Computed values

## copper (space group Fm-3m), He bound to a monovacancy
PBEsol on rescaled r²SCAN geometries results
remark: not checked against measurements
log10 of the vacancy-to-host-atom ratio at which half of the helium is trapped at 100 °C: -35.4
log10 of the vacancy-to-host-atom ratio at which half of the helium is trapped at 400 °C: -19.5
log10 of the vacancy-to-host-atom ratio at which half of the helium is trapped at 800 °C: -12.1

## TaN (space group P-6m2), He trapped at a vacancy of Ta
r²SCAN results
remark: not checked against measurements
log10 of the vacancy-to-host-atom ratio at which half of the helium is trapped at 100 °C: -56.5
log10 of the vacancy-to-host-atom ratio at which half of the helium is trapped at 400 °C: -31.7
log10 of the vacancy-to-host-atom ratio at which half of the helium is trapped at 800 °C: -20.2